Crystal	System	Theory	Remark	Result
In-Ga-O in the amorphous phase (In:Ga at. ratio 1:1)	O atom (bonded to 3 In and 1 Ga; to 2 In and 1 Ga without the defect; 3.38 Å from the defect) at an O vacancy with one H 3.2 Å away (charge -1; as H on metal; the missing O was bonded to 1 In and 2 Ga; the metals nearest to the vacant site are In at 1.7 Å, Ga at 1.7 Å, Ga at 2.2 Å, Ga at 2.6 Å and Ga at 3.5 Å)	HSE06 on r2SCAN geometries	such values missed their lab check; a learned potential made the glass; metals trap two of the electrons, and in HSE06 such forms are almost never as stable as charge +1; includes a lasting rearrangement of the glass	¹⁷O quadrupolar coupling constant C_Q 3.57 MHz
the aqueous conversion of [Co(C6H12NO4)(H2O)2]⁺ (distorted octahedral, quartet, ligand bound by 2 alcohol OH, 1 amine N and 1 carboxyl O, protonated at coordinated alcohol O ×2) to [Co(C6H12NO4)(H2O)3]⁺ (octahedral, quartet, ligand bound by 1 alcohol OH, 1 amine N and 1 carboxyl O, protonated at alcohol O and coordinated alcohol O)	balanced by liquid water; ligand, in any protonation state: bicinate	PBE0-D3(BJ)/SMD//B3LYP-D4 with no outer waters	not checked against measurements	change in standard Gibbs free energy at 25 °C 20.5 kJ/mol